r2SCAN+rVV10 gives atomic N adsorbed on zinc-blende ZnS(110), with one H2S for each top Zn, a third of them split into SH and H (coverage 0.82 per nm², reacted: NSH2 (with H2S from the surface, on Zn)) (remark: not checked against measurements; the surface is metastable, as it has a lower form; other products may be lower) a reactive adsorption energy from the gas (negative if exothermic) of -3.39 eV.
r2SCAN+rVV10 predicts that H2O2 on hydroxyl-covered wurtzite ZnO(0001), bridging OH density 5.6 nm⁻² (coverage 0.92 per nm², reacted: split into O2H (on Zn) and H (on O), 1 O-H bond opened) (remark: not checked against measurements; the slab has an unscreened polarization field; other products may be lower) has a reactive adsorption energy from the gas (negative if exothermic) of -1.72 eV.
r2SCAN+rVV10 predicts that pyridine adsorbed on chlorinated α-Al2O3(0001), with 5.1 terminal Cl and 5.1 bridging OH per nm² (coverage 0.73 per nm², reacted: C5H6N (with H from the surface, unbound)) (remark: not checked against measurements; other products may be lower) has a reactive adsorption energy from the gas (negative if exothermic) of -1.80 eV.
ωB97M-V//r2SCAN+rVV10 predicts that NH2 on the (101) surface of α-cristobalite SiO2 carrying 4.9 Si–H groups per nm² (coverage 0.61 per nm², reacted: its N on 1 Si, H came loose from the slab, and in the surface 1 Si-H bond opened) (remark: not checked against measurements; other products may be lower) has a reactive adsorption energy from the gas (negative if exothermic) of -0.86 eV.
ωB97M-V//r2SCAN+rVV10 predicts that hexafluoroacetylacetone (enol) adsorbed on hydroxylated bixbyite In2O3(111), with 3.4 bridging OH per nm² (coverage 0.56 per nm², reacted: split into C5HO2F6 (on In) and H (on O), 1 O-H bond opened) (remark: not checked against measurements; other products may be lower) has a reactive adsorption energy from the gas (negative if exothermic) of -2.07 eV.
r2SCAN+rVV10 predicts that PH3 adsorbed on bare RuO2(110) (coverage 0.85 per nm², reacted: split into PH2 (on O and Ru) and H (on Ru), 1 P-H bond opened) (remark: this method missed its lab check; the slab's magnetism is unchecked; the slab's magnetism is probably much exaggerated; other products may be lower) has a reactive adsorption energy from the gas (negative if exothermic) of -2.24 eV.
vdW-DF2 gives Si2Cl6 on an otherwise clean Pd(111) surface (coverage 0.95 per nm², reacted: split into SiCl3 (on Pd), 2 × Cl (on Pd) and SiCl (on Pd), 1 Si-Si and 2 Si-Cl bonds opened) (remark: the same calculation in r2SCAN+rVV10 missed its lab check; other products may be lower) a reactive adsorption energy from the gas (negative if exothermic) of -2.42 eV.
HSE06-D3//r2SCAN+rVV10 gives HBr adsorbed on hydroxylated monoclinic ZrO2(-111), with 2.3 terminal OH, 2.3 bridging OH and 2.3 H2O per nm² (coverage 0.75 per nm², reacted: split into Br (on Zr) and H (on O), 1 Br-H bond opened) (remark: not checked against measurements; other products may be lower) a reactive adsorption energy from the gas (negative if exothermic) of -1.83 eV.
r2SCAN+rVV10 predicts that Cl2 on an otherwise clean Cu(100) surface (coverage 0.99 per nm², reacted: split into 2 × Cl (on Cu), 1 Cl-Cl bond opened) (remark: this method missed its lab check) has a reactive adsorption energy from the gas (negative if exothermic) of -5.08 eV.
RPBE-D3//r2SCAN+rVV10 gives SiMe3Cl adsorbed on bare tetragonal SrTiO3(001), TiO2-ended (coverage 0.83 per nm², reacted: split into SiC3H9 (on O and Ti) and Cl (on Ti), 1 Si-Cl bond opened) (remark: not checked against measurements; the real surface's reconstruction is left out; other products may be lower) a reactive adsorption energy from the gas (negative if exothermic) of -1.90 eV.
r2SCAN+rVV10 predicts that CoCp2 adsorbed on bare β-Ga2O3(010) (coverage 0.73 per nm², reacted: split into CoC5H5 (on O) and C5H5 (on Ga), 5 Co-C bonds opened) (remark: not checked against measurements; the surface is metastable, as it has a lower form; other products may be lower) has a reactive adsorption energy from the gas (negative if exothermic) of -2.35 eV.
r2SCAN+rVV10 gives Cl2 on an otherwise clean Pt(111) surface (coverage 0.94 per nm², reacted: split into 2 × Cl (on Pt), 1 Cl-Cl bond opened) (remark: this method missed its lab check) a reactive adsorption energy from the gas (negative if exothermic) of -3.22 eV.
rev-vdW-DF2//r2SCAN+rVV10 gives O2 on non-crystalline Si3N4 with surface densities of 4.3 F and 4.3 NH per nm² (coverage 0.86 per nm², reacted: split into O (on N) and O (on Si), 1 O-O bond opened) (remark: not checked against measurements; one small patch, and a learned potential made the glass; the surface is metastable, as it has a lower form; other products may be lower) a reactive adsorption energy from the gas (negative if exothermic) of -0.42 eV.
r2SCAN+rVV10 gives SiMe3Cl adsorbed on TiN(111), with a full layer of F in the places of the next N (coverage 1.08 per nm², reacted: split into SiC3H9F (with F from the surface, unbound) and Cl (on Ti), 1 Si-Cl bond opened) (remark: not checked against measurements; an idealized termination; other products may be lower) a reactive adsorption energy from the gas (negative if exothermic) of -0.96 eV.
rev-vdW-DF2//r2SCAN+rVV10 gives AlEt3 adsorbed on bare GaN(10-10) (coverage 1.01 per nm², reacted: split into AlC2H5 (on Ga and N) and 2 × C2H5 (on Ga), 2 Al-C bonds opened) (remark: not checked against measurements; counts from the monomer, though the vapour can be largely dimers; other products may be lower) a reactive adsorption energy from the gas (negative if exothermic) of -3.47 eV.
HSE06-D3//r2SCAN+rVV10 predicts that CF2 on the fully Ge–H terminated Ge(110) surface (coverage 0.74 per nm², reacted: CHF2 (with H from the surface, on Ge)) (remark: not checked against measurements; other products may be lower) has a reactive adsorption energy from the gas (negative if exothermic) of -2.66 eV.
rev-vdW-DF2//r2SCAN+rVV10 gives AlEt3 adsorbed on bare AlN(10-10) (coverage 1.08 per nm², reacted: split into AlC4H10 (on Al and N) and C2H5 (on Al), 1 Al-C bond opened) (remark: not checked against measurements; counts from the monomer, though the vapour can be largely dimers; other products may be lower) a reactive adsorption energy from the gas (negative if exothermic) of -3.60 eV.
rev-vdW-DF2//r2SCAN+rVV10 predicts that Hf(NMe2)4 adsorbed on bare diamond(100), with symmetric dimers (2×1) (coverage 0.99 per nm², reacted: split into HfC8H23N4 (on C) and H (on C), 1 C-H bond opened) (remark: the same calculation in r2SCAN+rVV10 missed its lab check; other products may be lower) has a reactive adsorption energy from the gas (negative if exothermic) of -6.04 eV.
ωB97M-V//r2SCAN+rVV10 predicts that OH adsorbed on amorphous Ta2O5 with 4.7 OH per nm² (coverage 0.79 per nm², reacted: OH2 (with H from the surface, unbound)) (remark: not checked against measurements; one small patch, and a learned potential made the glass; the surface is metastable, as it has a lower form; other products may be lower) has a reactive adsorption energy from the gas (negative if exothermic) of -0.96 eV.
rev-vdW-DF2//r2SCAN+rVV10 gives C2H4/Si(100)-(2×1)-F (one F bonded to each dimer atom) (coverage 0.85 per nm², reacted: 2 of its C on 1 Si, inserted into a surface bond, and in the surface 1 Si-Si bond opened) (remark: not checked against measurements; other products may be lower) a reactive adsorption energy from the gas (negative if exothermic) of -1.65 eV.
RPBE-D3//r2SCAN+rVV10 gives NF3 adsorbed on bare monoclinic HfO2(001) (coverage 0.95 per nm², reacted: split into N (on O) and 3 × F (on Hf), 3 F-N bonds opened) (remark: not checked against measurements; the surface is metastable, as it has a lower form; other products may be lower) a reactive adsorption energy from the gas (negative if exothermic) of -7.02 eV.
HSE06-D3//r2SCAN+rVV10 predicts that acetylacetone (enol) adsorbed on bare anatase TiO2(001) (coverage 0.78 per nm², reacted: split into C5H7O2 (on O and Ti) and H (on O), 1 O-H bond opened) (remark: the real surface's reconstruction is left out; the surface is metastable, as it has a lower form; other products may be lower) has a reactive adsorption energy from the gas (negative if exothermic) of -3.49 eV.
ωB97M-V//r2SCAN+rVV10 gives SiH2I2(ads) on Si0.5Ge0.5(100)-(2×1)-Cl, with two Cl per dimer, one on each atom (coverage 0.82 per nm², reacted: split into SiH2ClI (with Cl from the surface, unbound) and I (on Ge), 1 I-Si bond opened) (remark: not checked against measurements; one random arrangement of the alloy; other products may be lower) a reactive adsorption energy from the gas (negative if exothermic) of -0.79 eV.
RPBE-D3//r2SCAN+rVV10 gives ZnEt2 adsorbed on bare monoclinic WO3(001) (coverage 0.92 per nm², reacted: split into ZnC2H5 (on O) and C2H5 (on O), 1 Zn-C bond opened) (remark: not checked against measurements; electrons probably enter the slab's conduction band, so it's sensitive to the cell and method; other products may be lower) a reactive adsorption energy from the gas (negative if exothermic) of -1.06 eV.
vdW-DF2 predicts that PH3 on an otherwise clean Nb(110) surface (coverage 0.81 per nm², reacted: split into P (on Nb) and 3 × H (on Nb), 3 P-H bonds opened) (remark: the same calculation in r2SCAN+rVV10 missed its lab check; other products may be lower) has a reactive adsorption energy from the gas (negative if exothermic) of -3.48 eV.
r2SCAN+rVV10 gives Cl2 on an otherwise clean Ni(111) surface (coverage 1.20 per nm², reacted: split into 2 × Cl (on Ni), 1 Cl-Cl bond opened) (remark: this method missed its lab check) a reactive adsorption energy from the gas (negative if exothermic) of -5.16 eV.